MnCrVO₄ [Imma] | r2SCAN+U | volumetric mass density 4.81 g/cm3
YPd2Bi [Fm-3m] | r2SCAN (remark: elastically unstable) | volumetric mass density 10.4 g/cm3
La₂Rh₃PtAs₄ [P-4m2] | r2SCAN | volumetric mass density 9.52 g/cm3
Ba₂AgInTe₅ [Cmc2₁] | r2SCAN+rVV10 | volumetric mass density 5.64 g/cm3
Rb2AgHgF6 [Fm-3m] | r2SCAN | volumetric mass density 5.60 g/cm3
Mn₃B₇O₁₃Br [F-43c] | r2SCAN+U | volumetric mass density 3.80 g/cm3
Sr4Ti3MoO12 [C2/m] | r2SCAN+U | volumetric mass density 5.32 g/cm3
silver tetrachloropalladate (Ag₂PdCl₄) [Cmce] | r2SCAN (remark: elastically unstable) | volumetric mass density 4.66 g/cm3
LaTi₆O₁₂ [Cm] | r2SCAN+U | volumetric mass density 4.64 g/cm3
Cu3Zn4Al [C2/m] | r2SCAN | volumetric mass density 7.70 g/cm3
CuNiF4 [Cmmm] | r2SCAN+U | volumetric mass density 4.94 g/cm3
Ba₂AgAu₄Sn₃ [P-4m2] | r2SCAN | volumetric mass density 9.82 g/cm3